Computed values

DFT-r2SCAN predicts that NaAgSe in P4/nmm has a ρ$_{calc}$ of 5.36 g/cm^3, a formation energy with respect to competing phases of -20 meV atom⁻¹ and a cohesive energy of the solid of 2.90 eV per atom.

r²SCAN+U gives triclinic ruthenium vanadium oxide RuV$_2$O$_5$ in P$\bar{1}$ (remark: the magnetic order is undecided) a net magnetic moment μ of 0.25 Bohr magnetons per atom.

r²SCAN+rVV10 gives the (111) surface of cubic manganese cobalt iridium silicide MnCoIrSi in F$\bar{4}$3m a surface energy per unit area of 2.61 J m⁻².

r²SCAN+rVV10 predicts that ZnGa(CN2)N in P63mc has a cell volume per atom of 10.0 Å³/atom.

DFT-r2SCAN predicts that monoclinic TiSeF$_8$ in P2$_1$/c has a cell volume per atom of 15.1 Å³/atom.

DFT-r2SCAN predicts that the (0001) surface of Sr2NiPd3 in R-3m (no spin) has a work function φ of 2.45 eV.

HSE06+D3 predicts that rhombohedral boron nitride in R3m has an enthalpy of formation of -1.37 eV per atom. In experiments on BN (phase not stated), the formation enthalpy is -60.7 kcal/mol, or -1.32 eV/atom (powder, 298 K, combustion calorimetry).

r²SCAN+rVV10 gives orthorhombic gallium(II) oxide in Pnma a bulk modulus of 102 GPa.

DFT-r2SCAN gives Mn5FeGe3 in P63/mcm (remark: the magnetic order is undecided) a net magnetic moment μ of 0.00 Bohr magnetons per atom.

r²SCAN+U gives monoclinic lanthanum copper oxide LaCu$_2$O$_4$ in C2/c an energy by which the lowest altermagnetic ordering is favored over its best non-AM competitor of -0.9 meV per magnetic atom.

DFT-r2SCAN gives HfN in P63/mmc (no spin) an enthalpy of formation of -1.77 eV per atom. In the lab, HfN (B1, Fm-3m) shows a formation enthalpy of -88.2 kcal/mol (298 K).

r²SCAN+U gives KMn2F6 in Fm-3m a ρ$_{calc}$ of 3.37 g/cm^3, a formation energy with respect to competing phases of 20 meV atom⁻¹ and a DOS(E$_F$) of 0.15 per eV per atom.

r²SCAN+rVV10 predicts that monoclinic ruthenium palladium antimonide Ru$_2$Pd$_3$Sb$_5$ in P2$_1$/c has a net magnetic moment μ of 0.00 Bohr magnetons per atom.

r²SCAN+U gives orthorhombic magnesium vanadium oxide MgV$_2$O$_3$ in Immm a cell volume per atom of 9.8 Å³/atom.

r²SCAN+U gives cubic scandium chromium fluoride ScCrF$_6$ in Fm$\bar{3}$m a bulk modulus of 110 GPa.

PBEsol+DMFT at 600 K, paramagnetic predicts that triclinic magnesium iron oxide MgFe$_4$O$_5$ in P$\bar{1}$ (double counting: following, bands: pbesol, kelvin: 600) has a paramagnetic bandgap E$_g$ calculated with DMFT of 2.4 eV, a largest screened local moment along one axis from paramagnetic DMFT of 3.85 μB and a max. local √⟨m_z²⟩ (DMFT) of 3.87 μB.